At the r2SCAN level, CuLuS$_2$ (Pnma) shows a net magnetic moment of 0.00 μB/atom.
At the r2SCAN+rVV10 level, Li2Hg2Te3 (Imm2) shows a net magnetic moment of 0.00 μB/atom.
At the r2SCAN level, wurtzite gallium monophosphide shows a net magnetic moment of 0.00 μB/atom.
According to r2SCAN, Li$_4$Si$_2$Sr (R-3m) has a net magnetic moment of 0.00 μB/atom.
According to PBE0, BaBr$_3$ClPb (Pmc2$_1$) has a net magnetic moment of 0.00 μB/atom.
According to HSE06, lanarkite-type O$_5$Pb$_2$Se has a net magnetic moment of 0.00 μB/atom.
At the r2SCAN level, RbSbSn$_3$Te$_5$ (Cm) shows a net magnetic moment of 0.00 μB/atom.
According to r2SCAN, AuHSiY (P-3m1) has a net magnetic moment of 0.00 μB/atom.
At the r2SCAN level, Cd$_3$Ge$_4$O$_{12}$Zn (R-3) shows a net magnetic moment of 0.00 μB/atom.
At the r2SCAN level, Ba$_4$In$_2$N (Cmmm) shows a net magnetic moment of 0.00 μB/atom.
According to r2SCAN+rVV10, Cs2BiGaBr6 (Fm-3m) has a net magnetic moment of 0.00 μB/atom.
According to r2SCAN, H$_9$LiPd$_2$Sr$_3$ (P4/mmm) has a net magnetic moment of 0.00 μB/atom.
According to B3LYP, K2NiF4-type distrontium stannate (I4/mmm) has a net magnetic moment of 0.00 μB/atom.
According to r2SCAN, CsCu$_4$Se$_3$ (P4/mmm) has a net magnetic moment of 0.00 μB/atom.
According to PBE, CuTh$_2$ (I4/mcm) has a net magnetic moment of 0.00 μB/atom.
According to HSE06+D3, Zn2P2S6 (C2/m) has a net magnetic moment of 0.00 μB/atom.
According to PBE, Cs2GeI4 (Cmcm) has a net magnetic moment of 0.00 μB/atom.
According to r2SCAN, GaLiPd (F-43m) has a net magnetic moment of 0.00 μB/atom.
According to optB86b-vdW, Al$_3$PS$_3$ (Pm) has a net magnetic moment of 0.00 μB/atom.
According to r2SCAN+rVV10, CrSCl (Pmn21) has a net magnetic moment of 1.00 μB/atom.
According to r2SCAN+rVV10, Na2LiAuTe2 (C2/c) has a net magnetic moment of 0.00 μB/atom.
According to r2SCAN, H$_6$IrK$_2$ (Fm-3m) has a net magnetic moment of 0.00 μB/atom.
At the r2SCAN level, Ga (elemental gallium) (Imma) shows a net magnetic moment of 0.00 μB/atom.
At the PBE level, Sr2Pd (I4/mmm) shows a net magnetic moment of 0.00 μB/atom.